First-principles data

Calculations on InGaP₂(112) [zincblende (110)] covered by MgGeAs₂(110) with r²SCAN+rVV10 with dielectric-dependent hybrid r²SCAN band edges (remark: not checked against measurements) yield a valence band step from InGaP₂ to MgGeAs₂ of 0.02 eV and a conduction band step from InGaP₂ to MgGeAs₂ of -0.19 eV.
Calculations on P-6m2 WN(0001) on P63mc MgTe(11-20) with r²SCAN+rVV10 yield a minimum interfacial distance of 2.73 Å and an interfacial dipole shift of 1.48 eV.
Calculations on Zr3Si2 on Si(001), with segregated Pd with r²SCAN yield an interfacial energy γ of 0.57 J/m^2.
Calculations on CrPt on a-SiO₂ with r²SCAN (remark: a learned potential made the glass) yield an EWF of 4.471 eV, a work function of the separated electrode of 4.501 eV and a work of separation with slabs frozen at the interface geometry of 1.117 J/m^2.
With r²SCAN, we obtain for largely disordered SrZr on a-ZrO₂, interfacial oxygen 4.5 nm⁻² (remark: a learned potential made the glass; this method failed its lab check) an EWF of 3.572 eV.
With r²SCAN+rVV10, we obtain for a Ta₂N(10-10)/Sr₃SiO₅(110) junction a minimum interfacial distance of 1.86 Å and an interfacial dipole shift of 4.05 eV.
Calculations on Sc₂Si₂O₇(110) covered by K₂HgO₂(001) with r²SCAN+rVV10 with HSE06 band edges yield a valence band step from Sc₂Si₂O₇ to K₂HgO₂ of 1.49 eV and a conduction band step from Sc₂Si₂O₇ to K₂HgO₂ of -1.61 eV.
Calculations on a TiSe(10-10)/PdTe(10-11) junction with r²SCAN+rVV10 yield a work of separation per unit area of 1.18 J/m^2, a minimum interfacial distance of 2.45 Å and a Φ(TiSe) − Φ(PdTe) of -0.87 eV.